Calculated properties

compound  symmetry  system  theory  remark  quadrupole coupling eQVzz/h of ²⁷Al [MHz]  field-gradient asymmetry η  net spin on the atom (in its Voronoi cell) [electrons]
α-Al2O3  R-3c  Sn on Al's site, charge 0, spin 1/2, about C3 symmetry, nucleus: Al with 6 O at 1.85 to 2.01 Å, 4.94 Å from the atom with the most spin, mean of 3 alike  DFT-HSE06  this charge is never the stable one  2.68  0.42  0.001